Simulation summary

crystal & space group & system & method & remark & result & experiment \\
\hline
rhombohedral KLi$_{2}$Ag$_{2}$NBr$_{2}$ & R-3m & - & OFR2 & - & directional harmonic mean hole mass ⟨1/m$_{h}$*⟩⁻¹ 1.117 m_e & - \\
orthorhombic LaTiNO$_{2}$ & I2$_{1}$2$_{1}$2$_{1}$ & - & r²SCAN & - & a-axis lattice constant 5.614 Å; lattice constant b 5.629 Å; lattice parameter c 7.778 Å; mass per unit volume 6.291 g/cm^3; average nearest-neighbour interatomic distance 2.078 Å & - \\
tetragonal TiNbAu & P4/nmm & at 16 GPa & GGA-PBEsol & - & electronic density of states near the Fermi level (within about 0.2 eV) 0.856 states/eV per atom & - \\
tetragonal MgAu$_{2}$Zn & P4/mmm & - & GGA-PBEsol & without LO-TO splitting & highest Γ-point phonon frequency 251 cm⁻¹ & - \\
orthorhombic SrCuO$_{2}$ & - & - & SevenNet-0 (machine-learned potential) & - & volume 13.8 Å3/atom & - \\
cubic PtMn & Pm-3m & - & rSCAN & not the ground state & electronic density of states near the Fermi level (within about 0.2 eV) 0.428 states/eV per atom; average Fermi velocity 7.449 10⁵ m/s; spin polarization near E$_{F}$ -30.82 %; largest atomic spin magnetic moment 4.170 μ_B & PtMn (tetragonal, P4/mmm): ordered moment 4.3 μB (for Mn, 290 K) \\
tetragonal Ba$_{2}$CrNbSO$_{5}$ & I4mm & - & PBEsol+SOC & not the ground state & magnetic moment per atom 0.30 Bohr magnetons per atom & - \\
monoclinic Hg$_{3}$GeSe$_{4}$ & C2 & - & DFT-LDA & doubtful: it includes the strain energy of another functional's geometry & heat of formation -0.06 eV atom⁻¹ & - \\
orthorhombic Ag$_{2}$ZnIn & Fmmm & - & r²SCAN & - & volume 17.8 Å3/atom & - \\
hexagonal W$_{4}$AlC$_{2}$As & P-6m2 & - & r²SCAN & - & volume 13.4 Å3/atom & - \\
triclinic InBi$_{2}$AsTa$_{4}$O$_{16}$ & P1 & - & r²SCAN & - & volume 13.0 Å3/atom & - \\
Hf4PtRh & P4/mmm & - & LAK & - & electronic density of states near the Fermi level (within about 0.2 eV) 0.678 states/eV per atom & - \\